Relaxed structures from a DFT study of Ga on Al's site near the interface of amorphous Al2O3 on amorphous In3GaZn2O8

They can include metastable forms and reference structures, such as a clean host or a free molecule. Learned potentials proposed many of the starting structures, and made any amorphous part.

A periodic cell (Al51Ga11In30O158Zn20), relaxed in r2SCAN:
270
Lattice="11 0 0 0 11 0 0 0 26.1985" pbc="T T T"
O 7.567 9.489 0.234
O 0.36 10.093 0.211
In 8.269 3.53 0.39
In 2.579 3.747 0.635
O 5.565 7.18 0.617
Zn 6.963 0.246 0.81
Zn 3.629 0.334 0.762
O 9.25 5.186 1.024
Ga 5.754 5.287 1.04
O 6.009 3.203 1.139
In 3.485 7.462 1.099
In 9.417 9.118 1.078
O 1.333 7.75 1.152
O 3.877 5.223 1.413
In 0.108 6.047 1.41
Zn 0.062 2.426 1.621
O 9.194 2.24 1.711
O 3.289 9.679 1.738
O 3.311 2.029 1.906
Zn 1.353 9.727 1.962
O 1.063 3.975 2.262
O 5.864 0.109 2.421
O 9.454 7.497 2.403
O 0.874 0.799 2.568
O 8.86 10.516 2.58
Zn 8.472 5.725 2.728
In 5.36 2.121 2.769
O 6.537 5.637 2.755
O 3.932 7.261 3.169
Zn 4.126 5.17 3.42
Ga 10.338 0.097 3.503
Ga 2.36 1.545 3.47
Zn 8.874 2.702 3.542
O 0.574 6.508 3.604
O 0.251 9.441 3.635
In 4.278 9.447 3.579
O 7.164 1.948 3.954
O 9.438 4.482 4.021
Ga 10.194 7.728 4.118
O 4.711 3.498 4.184
O 6.147 8.918 4.218
In 7.264 10.691 4.159
O 3.533 0.351 4.289
In 0.648 4.433 4.298
Zn 2.313 7.109 4.296
O 10.025 1.47 4.633
In 6.417 6.877 4.58
O 2.665 5.274 4.825
O 1.761 2.573 4.881
O 8.54 7.113 5.005
O 2.929 8.71 5.235
Zn 1.166 9.491 5.387
In 6.279 2.867 5.622
O 8.807 10.143 5.615
O 6.846 4.98 5.683
O 10.838 8.081 5.896
O 6.323 0.477 6.006
Zn 4.298 0.489 6.058
In 8.957 4.934 6.074
In 3.081 3.879 6.229
O 0.121 4.841 6.289
O 5.142 6.909 6.269
In 9.125 1.013 6.513
Zn 1.115 1.589 6.495
O 4.483 2.368 6.62
O 8.064 2.916 6.777
In 8.866 8.371 6.85
O 1.096 10.66 6.878
Zn 0.372 6.551 7.065
In 3.854 8.223 7.125
Zn 5.83 5.442 7.309
O 10.547 2.12 7.421
O 4.279 10.281 7.636
O 9.328 6.368 7.664
O 2.085 2.779 7.755
O 1.759 7.732 7.871
O 7.127 8.727 7.961
In 6.417 10.742 8.019
O 4.113 4.698 8.057
Ga 0.875 9.438 8.21
O 8.338 0.54 8.461
In 3.95 2.488 8.706
O 10.13 9.048 8.736
In 7.718 2.733 8.877
O 6.764 4.785 8.924
O 5.893 1.652 8.975
In 0.312 2.946 9.112
O 4.343 7.971 9.215
Zn 8.589 5.534 9.258
O 9.369 3.791 9.781
Zn 2.178 7.473 9.84
In 6.496 8.068 9.832
O 1.775 9.584 9.828
In 3.909 10.067 9.853
In 4.708 5.206 10.024
O 3.209 1.043 10.05
O 10.835 1.194 10.238
In 9.156 0.067 10.319
Ga 10.071 7.976 10.282
O 6.051 10.099 10.281
O 1.715 3.667 10.433
O 8.414 7.135 10.404
O 0.433 6.825 10.616
Zn 1.442 0.336 10.697
O 4.534 3.255 10.704
O 7.861 1.674 10.97
Zn 5.867 1.762 11.001
O 3.108 6.276 11.061
O 5.917 6.47 11.144
O 9.765 9.403 11.51
Ga 2.918 2.649 11.566
In 9.092 3.023 11.946
In 1.355 5.242 11.872
O 3.696 9.46 11.949
Zn 7.723 6.418 12.175
O 1.983 1.217 12.344
In 4.417 7.43 12.313
Zn 5.643 10.312 12.45
O 10.709 4.038 12.568
O 7.766 4.557 12.646
O 5.13 1.162 12.67
O 2.806 3.98 12.838
O 6.179 8.492 12.765
O 9.964 1.282 13.127
Ga 9.937 8.723 13.248
O 8.627 7.447 13.566
O 0.67 8.259 13.627
In 2.465 9.47 13.622
Ga 0.74 1.354 13.663
O 3.343 7.511 14.014
O 1.027 5.567 14.102
Al 7.16 4.13 14.234
Ga 5.875 1.694 14.277
O 7.654 2.422 14.312
O 5.466 3.614 14.339
Al 10.998 4.181 14.286
O 6.784 10.768 14.294
Zn 3.694 4.317 14.411
In 7.107 8.658 14.594
O 1.276 10.872 14.595
In 8.684 0.67 14.653
O 9.491 9.747 14.738
O 0.845 2.751 14.846
Al 0.83 7.053 14.935
O 9.642 4.475 15.359
O 7.24 5.541 15.366
O 3.103 9.393 15.69
O 10.266 7.245 15.807
Al 3.658 7.641 15.843
O 4.044 5.752 15.878
Al 8.925 6.042 15.922
O 5.648 7.653 15.882
O 5.357 1.535 16.101
O 3.016 3.519 16.293
O 1.948 6.929 16.26
Al 9.828 8.922 16.296
Al 1.858 10.507 16.273
Al 5.744 5.841 16.406
Al 1.276 2.636 16.626
O 8.116 8.395 16.568
Al 2.409 5.228 16.705
O 8.126 0.339 16.751
O 2.098 1.12 16.892
O 10.464 2.1 17.013
Al 4.566 2.907 16.974
O 0.731 4.382 17.025
O 0.313 9.722 16.953
Ga 6.302 0.381 17.195
Al 9.905 3.879 17.204
O 5.738 4.206 17.282
O 5.515 9.738 17.303
Al 6.564 8.239 17.459
O 8.161 3.027 17.582
O 8.917 5.378 17.596
Al 8.954 1.507 17.737
O 3.885 7.741 17.856
O 6.604 6.437 17.953
Al 7.329 4.5 18.077
O 2.647 10.253 18.215
Al 4.13 9.387 18.343
O 4.198 2.087 18.473
O 2.591 5.34 18.46
Al 2.569 1.138 18.728
Al 0.876 9.672 18.689
O 1.522 2.659 18.772
Al 2.72 7.001 18.958
O 6.26 0.508 19.052
O 10.267 3.621 19.142
Al 1.138 4.452 19.106
O 1.359 8.065 19.198
O 6.856 8.578 19.216
O 9.435 1.001 19.34
O 10.182 9.186 19.294
O 0.88 0.297 19.526
Al 10.981 1.982 19.511
O 0.09 5.856 19.466
Al 7.235 6.85 19.681
O 7.529 4.783 19.843
Al 9.469 5.116 19.924
Al 10.674 7.526 19.936
Al 5.065 1.586 19.971
O 8.94 6.882 20.063
O 4.538 9.374 20.144
Al 9.471 10.472 20.234
Al 6.374 10.024 20.257
O 3.358 0.919 20.427
O 3.445 6.83 20.558
O 5.928 2.878 20.947
O 1.854 4.373 20.912
O 5.95 6.437 20.858
O 7.963 10.312 21.029
O 0.483 1.979 21.253
Al 6.161 4.68 21.288
Al 4.844 7.809 21.295
Al 0.981 0.26 21.439
O 5.599 0.418 21.37
O 2.077 9.869 21.545
Al 3.804 10.507 21.484
O 9.853 4.694 21.619
Al 2.962 5.551 21.654
O 0.15 7.503 21.651
O 10.414 10.507 21.711
O 6.195 8.833 21.948
Al 1.395 3.157 22.101
O 4.38 4.619 22.203
Al 6.525 1.731 22.279
Al 1.708 8.209 22.392
Al 0.114 5.811 22.52
O 3.64 8.331 22.583
Al 7.576 9.635 22.618
O 8.186 2.323 22.677
O 7.192 4.885 22.814
O 1.896 6.359 22.808
O 2.779 2.459 23.009
Al 8.832 4.125 22.956
O 0.646 4.096 23.34
O 3.997 10.955 23.287
O 1.026 0.475 23.416
O 8.99 8.947 23.438
Al 10.462 10.053 23.401
Al 4.163 3.44 23.508
O 7.049 0.117 23.564
O 5.603 2.419 23.677
O 9.822 5.929 23.768
Al 2.663 0.898 23.872
O 0.753 8.868 23.863
O 4.997 6.462 24.077
Al 8.537 1.515 24.246
Al 6.549 5.786 24.22
Al 4.131 7.929 24.212
Al 5.426 10.822 24.34
Al 9.236 7.426 24.397
O 9.843 0.352 24.56
O 9.345 3.39 24.595
O 7.543 7.147 24.826
O 5.371 9.121 24.817
Al 0.07 3.878 24.965
O 4.018 3.408 25.294
O 2.803 8.06 25.346
Al 0.539 0.629 25.356
O 2.358 0.633 25.548
O 7.466 1.799 25.647
Al 5.692 2.598 25.582
O 6.594 4.633 25.569
Al 1.008 8.439 25.62
O 5.194 0.779 25.824
O 10.251 7.8 25.789
Al 6.535 8.23 25.821
O 0.469 2.355 25.86
O 1.023 4.976 25.971

A periodic cell (Al51Ga11In30O158Zn20), relaxed in HSE06:
270
Lattice="11 0 0 0 11 0 0 0 26.1985" pbc="T T T"
O 7.539 9.462 0.246
O 0.331 10.055 0.206
In 8.244 3.518 0.399
O 5.532 7.179 0.612
In 2.584 3.746 0.659
Zn 6.93 0.223 0.801
Zn 3.603 0.332 0.772
O 9.247 5.162 1.024
Ga 5.743 5.297 1.044
O 5.995 3.189 1.137
In 3.465 7.46 1.097
O 1.312 7.705 1.138
In 9.383 9.085 1.082
O 3.872 5.217 1.415
In 0.104 6.002 1.42
Zn 0.06 2.407 1.615
O 9.188 2.252 1.71
O 3.272 9.666 1.747
O 3.304 2.029 1.918
Zn 1.335 9.707 1.951
O 1.054 3.966 2.273
O 5.862 0.125 2.428
O 9.466 7.482 2.403
O 0.87 0.786 2.573
O 8.863 10.493 2.579
O 6.534 5.664 2.75
Zn 8.473 5.719 2.724
In 5.364 2.123 2.773
O 3.917 7.258 3.15
Zn 4.133 5.168 3.42
Ga 10.333 0.079 3.502
Ga 2.353 1.53 3.477
Zn 8.881 2.702 3.543
O 0.576 6.492 3.609
O 0.255 9.432 3.634
In 4.263 9.433 3.581
O 7.167 1.954 3.95
O 9.447 4.487 4.023
Ga 10.207 7.724 4.111
O 4.74 3.501 4.178
O 6.14 8.926 4.191
In 7.261 10.694 4.155
O 3.527 0.336 4.288
In 0.655 4.425 4.312
Zn 2.32 7.091 4.296
O 10.042 1.469 4.615
In 6.437 6.899 4.581
O 2.674 5.258 4.832
O 1.776 2.571 4.884
O 8.544 7.135 4.996
O 2.943 8.689 5.229
Zn 1.185 9.479 5.388
In 6.314 2.88 5.615
O 8.82 10.165 5.595
O 6.862 4.993 5.677
O 10.838 8.092 5.89
Zn 4.33 0.504 6.043
O 6.35 0.489 5.991
In 8.965 4.974 6.056
In 3.119 3.878 6.221
O 0.114 4.853 6.285
O 5.172 6.939 6.264
In 9.157 1.04 6.485
Zn 1.165 1.587 6.524
O 4.52 2.389 6.607
O 8.117 2.942 6.746
In 8.88 8.401 6.834
O 1.165 10.652 6.87
Zn 0.373 6.571 7.065
In 3.891 8.249 7.118
Zn 5.861 5.468 7.307
O 10.6 2.029 7.492
O 9.346 6.411 7.635
O 4.321 10.28 7.596
O 2.126 2.82 7.75
O 1.784 7.759 7.861
O 7.179 8.739 7.971
In 6.444 10.753 7.998
O 4.168 4.709 8.071
Ga 0.932 9.465 8.223
O 8.364 0.55 8.398
In 4.005 2.526 8.696
In 7.781 2.772 8.843
O 10.182 9.137 8.786
O 5.958 1.71 8.919
O 6.822 4.812 8.911
In 0.368 3.001 9.106
Zn 8.63 5.59 9.246
O 4.374 8.019 9.213
O 9.436 3.836 9.705
Zn 2.255 7.512 9.813
O 1.829 9.638 9.834
In 3.963 10.086 9.847
In 6.55 8.141 9.867
O 3.287 1.042 9.964
In 4.795 5.213 10.035
In 9.269 0.091 10.189
O 6.073 10.168 10.178
O 10.887 1.302 10.334
Ga 10.133 8.06 10.339
O 1.793 3.774 10.387
O 8.488 7.197 10.4
O 0.505 6.918 10.628
Zn 1.541 0.439 10.659
O 4.59 3.264 10.701
Zn 5.949 1.652 10.914
O 7.968 1.684 10.88
O 3.186 6.322 11.045
O 5.984 6.507 11.121
O 9.824 9.52 11.517
Ga 2.962 2.827 11.567
In 1.392 5.341 11.843
In 9.209 2.982 11.868
O 3.715 9.533 12.011
Zn 7.84 6.42 12.147
O 2.099 1.357 12.3
In 4.462 7.479 12.285
O 10.836 4.002 12.426
O 7.95 4.556 12.608
O 5.342 1.228 12.672
O 6.21 8.531 12.711
O 2.886 4.15 12.844
Zn 5.519 10.333 12.764
O 10.024 1.427 13.303
Ga 9.906 8.98 13.304
O 8.681 7.594 13.503
Ga 0.845 1.463 13.599
O 0.612 8.403 13.74
In 2.46 9.453 13.662
O 0.858 5.695 13.993
O 3.402 7.531 14.011
Ga 5.889 2.076 14.176
O 5.678 3.92 14.216
Al 10.945 4.233 14.15
Al 7.522 4.23 14.287
Zn 3.844 4.505 14.373
O 7.694 2.429 14.469
In 7.105 8.498 14.594
O 6.385 10.458 14.624
O 1.357 10.976 14.563
O 0.933 2.904 14.737
O 9.425 9.951 14.821
Al 0.727 7.105 14.946
O 9.434 4.507 15.03
In 9.146 1.099 15.202
O 7.272 5.709 15.368
O 3.049 9.384 15.731
O 5.196 1.631 15.88
O 4.038 5.774 15.918
O 10.187 7.271 15.861
Al 3.621 7.634 15.861
Al 8.965 5.975 15.957
O 5.607 7.685 15.958
O 1.901 6.879 16.209
Ga 6.134 0.08 16.31
O 2.991 3.544 16.293
Al 9.748 8.983 16.304
Al 1.812 10.539 16.27
Al 5.758 5.863 16.402
Al 1.214 2.658 16.497
O 8.06 8.488 16.619
O 10.382 2.085 16.679
Al 2.359 5.203 16.708
O 7.9 0.41 16.813
O 2.039 1.157 16.889
O 0.275 9.735 16.938
Al 4.522 2.895 16.959
O 0.636 4.325 17.05
O 5.73 4.194 17.227
Al 9.776 3.594 17.403
O 5.476 9.815 17.45
O 8.886 5.175 17.537
Al 6.531 8.273 17.506
O 8.037 2.906 17.841
O 3.816 7.75 17.872
O 6.613 6.417 17.973
Al 7.259 4.477 18.116
O 2.571 10.276 18.221
Al 7.924 1.252 18.36
O 4.205 2.043 18.448
Al 4.047 9.397 18.364
O 2.526 5.315 18.46
Al 2.537 1.154 18.713
Al 0.814 9.642 18.676
O 1.423 2.591 18.828
Al 2.676 6.971 18.965
Al 1.084 4.387 19.09
O 6.468 0.632 19.161
O 10.197 3.516 19.194
O 1.307 8.025 19.173
O 6.807 8.55 19.262
O 10.135 9.118 19.281
O 9.325 0.918 19.388
O 0.025 5.78 19.455
O 0.768 0.223 19.575
Al 10.884 1.874 19.555
Al 7.193 6.824 19.706
O 7.481 4.776 19.874
Al 10.643 7.465 19.917
Al 5.07 1.573 19.964
Al 9.419 5.066 19.958
O 8.907 6.832 20.041
O 4.503 9.384 20.147
Al 6.358 10.018 20.282
Al 9.467 10.383 20.269
O 3.344 0.912 20.394
O 3.405 6.804 20.559
O 1.813 4.341 20.915
O 5.905 6.419 20.883
O 5.895 2.867 20.972
O 7.951 10.238 21.061
O 0.428 1.922 21.292
Al 6.112 4.666 21.33
Al 4.8 7.799 21.3
O 5.553 0.4 21.377
Al 0.93 0.207 21.476
Al 3.776 10.52 21.476
O 9.817 4.657 21.634
O 0.129 7.453 21.629
O 2.063 9.852 21.56
Al 2.918 5.524 21.658
O 10.388 10.425 21.749
O 6.137 8.825 21.963
Al 1.35 3.122 22.098
O 4.334 4.596 22.222
Al 6.49 1.707 22.304
Al 1.675 8.176 22.396
Al 0.083 5.777 22.524
O 3.594 8.281 22.59
Al 7.525 9.604 22.646
O 8.146 2.316 22.697
O 7.155 4.873 22.838
O 1.855 6.324 22.814
O 2.734 2.431 23.019
Al 8.801 4.128 22.987
O 0.609 4.066 23.341
O 3.959 10.938 23.286
O 0.993 0.429 23.441
Al 10.411 10.004 23.438
Al 4.12 3.411 23.521
O 8.938 8.914 23.466
O 7 0.102 23.556
O 5.561 2.397 23.689
O 9.772 5.902 23.756
Al 2.626 0.869 23.881
O 0.708 8.817 23.863
O 4.966 6.446 24.096
Al 6.512 5.772 24.241
Al 4.101 7.912 24.217
Al 8.53 1.526 24.259
Al 5.387 10.811 24.335
Al 9.201 7.394 24.41
O 9.805 0.327 24.565
O 9.325 3.367 24.606
O 7.51 7.129 24.836
O 5.344 9.109 24.81
Al 0.06 3.825 24.973
O 3.992 3.385 25.304
Al 0.512 0.589 25.355
O 2.778 8.05 25.351
O 2.331 0.604 25.555
O 7.442 1.792 25.646
Al 5.667 2.575 25.591
O 6.579 4.634 25.593
Al 0.977 8.405 25.623
O 5.171 0.758 25.825
O 10.217 7.779 25.789
Al 6.502 8.219 25.816
O 0.432 2.305 25.855
O 1.01 4.917 25.982

A periodic cell (Al51Ga11In30O158Zn20), relaxed in HSE06:
270
Lattice="11 0 0 0 11 0 0 0 26.1985" pbc="T T T"
O 7.55 9.453 0.243
O 0.341 10.05 0.197
In 8.267 3.515 0.378
In 2.595 3.742 0.645
O 5.546 7.168 0.608
Zn 6.934 0.215 0.794
Zn 3.613 0.332 0.766
O 9.253 5.164 1.018
Ga 5.755 5.286 1.036
O 6.006 3.192 1.131
In 3.478 7.454 1.095
O 1.321 7.701 1.137
In 9.395 9.078 1.075
O 3.882 5.209 1.412
In 0.114 5.997 1.405
Zn 0.073 2.405 1.601
O 9.201 2.254 1.706
O 3.282 9.665 1.746
O 3.315 2.024 1.92
Zn 1.344 9.7 1.945
O 1.063 3.968 2.262
O 5.875 0.121 2.429
O 9.472 7.481 2.404
O 0.881 0.789 2.572
O 8.877 10.484 2.584
O 6.542 5.657 2.749
Zn 8.483 5.713 2.719
In 5.38 2.122 2.767
O 3.927 7.255 3.148
Zn 4.146 5.157 3.416
Ga 10.348 0.079 3.499
Ga 2.367 1.524 3.481
Zn 8.892 2.691 3.541
O 0.582 6.487 3.607
O 0.269 9.43 3.636
In 4.271 9.427 3.581
O 7.177 1.944 3.957
O 9.455 4.478 4.019
Ga 10.216 7.722 4.112
O 4.75 3.489 4.182
O 6.148 8.925 4.199
In 7.274 10.69 4.162
O 3.531 0.323 4.3
In 0.662 4.421 4.304
Zn 2.327 7.083 4.287
O 10.044 1.456 4.627
In 6.449 6.893 4.575
O 2.683 5.249 4.824
O 1.781 2.562 4.892
O 8.553 7.128 5.002
O 2.95 8.672 5.237
Zn 1.198 9.475 5.39
In 6.323 2.866 5.624
O 8.816 10.157 5.62
O 6.873 4.976 5.676
O 10.847 8.089 5.893
O 6.366 0.491 6.015
Zn 4.348 0.487 6.05
In 8.973 4.969 6.051
In 3.122 3.871 6.218
O 0.121 4.844 6.281
O 5.191 6.922 6.258
In 9.164 1.03 6.504
Zn 1.172 1.586 6.544
O 4.519 2.378 6.614
O 8.128 2.933 6.76
In 8.885 8.393 6.849
O 1.174 10.645 6.877
Zn 0.379 6.563 7.062
In 3.897 8.213 7.119
Zn 5.879 5.457 7.31
O 10.607 2.009 7.524
O 9.352 6.399 7.638
O 4.348 10.246 7.595
O 2.124 2.841 7.769
O 1.786 7.743 7.88
O 7.193 8.736 8.009
In 6.462 10.746 8.026
O 4.168 4.714 8.064
Ga 0.92 9.45 8.22
O 8.375 0.551 8.434
In 4.015 2.525 8.696
O 10.176 9.107 8.778
O 5.969 1.715 8.948
In 7.797 2.777 8.858
O 6.821 4.811 8.919
In 0.368 3.025 9.118
Zn 8.627 5.589 9.245
O 4.393 7.965 9.207
O 9.445 3.851 9.737
Zn 2.214 7.523 9.846
O 1.813 9.639 9.833
In 3.952 10.06 9.803
O 3.288 1.015 9.912
In 6.554 8.11 9.898
In 4.734 5.265 10.021
In 9.269 0.12 10.239
O 6.054 10.131 10.224
Ga 10.097 8.06 10.348
O 10.892 1.331 10.377
O 1.731 3.836 10.443
O 8.47 7.163 10.432
Zn 1.562 0.475 10.635
O 4.545 3.302 10.694
O 0.481 6.947 10.69
O 7.981 1.724 10.909
Zn 5.953 1.772 10.936
O 3.156 6.364 11.091
O 5.965 6.469 11.166
O 9.791 9.513 11.526
Ga 2.93 2.915 11.589
In 9.242 3.005 11.908
In 1.353 5.405 11.942
O 3.701 9.517 11.957
Zn 7.823 6.351 12.196
O 2.123 1.4 12.294
In 4.471 7.479 12.328
O 10.79 4.107 12.547
Zn 5.56 10.322 12.543
O 5.401 1.209 12.648
O 7.944 4.498 12.735
O 6.24 8.533 12.696
O 2.891 4.224 12.87
O 10.051 1.47 13.333
Ga 9.877 8.922 13.313
O 8.664 7.535 13.511
Ga 0.87 1.52 13.599
In 2.404 9.487 13.561
O 0.595 8.424 13.773
O 3.393 7.674 14.04
O 0.852 5.755 14.137
Ga 5.94 1.872 14.255
O 5.658 3.746 14.299
Al 10.948 4.285 14.285
Al 7.443 4.145 14.387
Zn 3.847 4.356 14.44
O 1.365 10.989 14.537
O 7.702 2.347 14.624
In 7.141 8.602 14.582
O 6.164 10.492 14.618
O 1 2.942 14.742
O 9.266 9.932 14.73
Al 0.629 7.189 15.074
In 9.226 1.079 15.258
O 9.484 4.476 15.293
O 7.242 5.657 15.402
O 3.3 9.669 15.682
O 4.936 1.518 15.813
O 4.039 5.795 15.896
Al 3.667 7.643 15.853
O 5.561 7.736 15.912
Ga 4.931 10.665 15.927
O 10.125 7.364 15.973
Al 8.889 6.091 16.074
O 1.938 7.021 16.228
O 3.008 3.592 16.298
Al 1.801 10.606 16.255
Al 5.748 5.859 16.437
Al 1.276 2.7 16.523
Al 9.51 9.344 16.47
O 7.972 8.375 16.573
O 10.496 2.111 16.667
Al 2.36 5.278 16.678
O 2.129 1.194 16.863
Al 4.504 2.852 16.94
O 0.308 9.79 16.885
O 0.676 4.399 17.003
O 8.647 10.954 16.991
Al 9.794 3.649 17.229
O 5.731 4.137 17.22
Al 6.453 8.307 17.486
O 5.398 9.851 17.49
O 8.802 5.154 17.621
O 8.062 2.729 17.675
O 3.801 7.774 17.868
O 6.502 6.475 17.959
Al 7.267 4.257 18.111
O 2.582 10.276 18.186
Al 8.054 1.054 18.256
O 4.236 2.019 18.442
O 2.529 5.344 18.435
Al 4.025 9.378 18.473
Al 0.81 9.662 18.629
Al 2.553 1.157 18.721
O 1.449 2.618 18.767
Al 1.075 4.413 19.039
Al 2.659 6.986 18.962
O 6.56 0.586 19.13
O 10.206 3.536 19.086
O 1.303 8.058 19.165
O 6.793 8.573 19.237
O 10.121 9.149 19.227
O 0.024 5.806 19.412
O 0.809 0.248 19.53
O 9.345 0.961 19.479
Al 10.889 1.906 19.507
Al 7.16 6.82 19.636
O 7.447 4.708 19.83
Al 5.14 1.54 19.922
Al 9.403 5.067 19.854
Al 10.619 7.482 19.877
O 8.877 6.828 19.971
O 4.515 9.366 20.196
Al 6.404 10.023 20.267
Al 9.483 10.395 20.276
O 3.384 0.894 20.377
O 3.409 6.817 20.547
O 1.812 4.351 20.879
O 5.916 6.409 20.86
O 5.9 2.848 20.957
O 7.982 10.193 21.075
O 0.463 1.931 21.246
Al 6.124 4.653 21.296
Al 4.819 7.784 21.321
Al 0.957 0.218 21.44
O 5.594 0.385 21.353
Al 3.801 10.523 21.485
O 9.802 4.668 21.561
Al 2.918 5.524 21.63
O 0.113 7.471 21.592
O 2.086 9.861 21.552
O 10.431 10.413 21.73
O 6.15 8.799 21.997
Al 1.365 3.132 22.068
O 4.335 4.598 22.2
Al 6.506 1.707 22.289
Al 1.676 8.175 22.372
Al 0.066 5.781 22.458
O 3.593 8.268 22.596
O 8.162 2.31 22.681
Al 7.538 9.585 22.658
O 7.161 4.861 22.813
O 1.836 6.322 22.772
Al 8.819 4.13 22.944
O 2.741 2.441 23.006
O 0.59 4.062 23.3
O 3.982 10.951 23.28
O 1.006 0.436 23.429
Al 10.436 10.006 23.422
Al 4.134 3.414 23.502
O 8.963 8.915 23.47
O 7.015 0.095 23.556
O 5.575 2.397 23.675
O 9.767 5.899 23.707
Al 2.638 0.877 23.87
O 0.726 8.813 23.853
O 4.982 6.442 24.09
Al 8.54 1.523 24.244
Al 6.529 5.763 24.22
Al 4.111 7.905 24.217
Al 5.404 10.808 24.336
Al 9.218 7.385 24.395
O 9.819 0.327 24.551
O 9.333 3.372 24.586
O 7.524 7.121 24.826
O 5.347 9.107 24.819
Al 0.072 3.82 24.942
Al 0.524 0.587 25.34
O 4.003 3.383 25.29
O 2.788 8.034 25.353
O 2.344 0.603 25.544
O 7.456 1.791 25.637
Al 5.684 2.581 25.578
O 6.589 4.623 25.576
Al 0.988 8.396 25.613
O 5.186 0.76 25.823
O 0.442 2.304 25.84
O 10.233 7.759 25.781
Al 6.514 8.207 25.809
O 1.018 4.909 25.961
